| crystal | symmetry | case | functional | result |
|---|---|---|---|---|
| LiNaO (lithium sodium oxide) | P4/nmm | biaxially strained by -2.4% in the (001) plane, cell otherwise fixed | PBE0@PBE | calculated smallest direct gap 6.078 eV |
| ordered HfSnS3.5Se0.5 | Cm | - | DFT (PBEsol) | volume 23.1 Å³ per atom |
| MgPbSe2 (magnesium lead selenide) | R-3m | - | DFT (PBEsol) | formation energy -0.87 eV per atom |
| Ta2NS | Amm2 | -1.2% uniaxial strain along [010] | DFT (PBE) | density of states within about 0.4 eV of the Fermi level 0.421 states/eV per atom |